DFT results

Task: estimate the PBEsol result for calcium scandium selenide (CaScSe2) (space group R-3m, no. 166).
Answer: density 4.59 g/cm³, energy above competing phases 43 meV/atom and states at Fermi level 0.45 per eV per atom

Task: estimate the r²SCAN result for Nd8As7AtO32 (space group P1).
Answer: density 6.16 g/cm³

Task: estimate the r²SCAN result for Ta2O5 (space group C2/m).
Answer: density 7.59 g/cm³, energy above competing phases 14 meV/atom and cohesive energy 7.38 eV/atom
When Ta2O5 (phase not stated) is measured, the density is 8.2 g/cm³ (printed as specific gravity) and the cohesive energy is 7.16 eV per atom (atomization enthalpy at 298 K, from measured heats, thermochemical cycle).

Task: estimate the r²SCAN result for lutetium gallium oxide (LuGaO3) (space group R3c, no. 161).
Answer: density 8.71 g/cm³ and cohesive energy 6.06 eV/atom
Measurements on LuGaO3 (phase not stated) find a density of 8.8 g/cm³.

Q: What does r2SCAN+rVV10 give for Ba3Sb2O (space group Pbam, no. 55)?
A: The density is 5.55 g/cm³, the energy above competing phases is -22 meV/atom and the cohesive energy is 4.31 eV/atom.

Q: What does r²SCAN give for Mg2PBr (space group Pna2_1, no. 33)?
A: The density is 2.45 g/cm³, the energy above competing phases is 165 meV/atom and the cohesive energy is 3.03 eV/atom.

Q: What does r²SCAN give for sodium copper hafnium oxide (NaCu3Hf2O6) (space group C2/m, no. 12)?
A: The density is 6.82 g/cm³, the energy above competing phases is 40 meV/atom and the cohesive energy is 5.83 eV/atom.

Task: estimate the r²SCAN result for Sr2CoVAsO3 (space group P4/nmm, no. 129).
Answer: density 5.75 g/cm³, energy above competing phases 10 meV/atom, cohesive energy 5.26 eV/atom and states at Fermi level 0.42 per eV per atom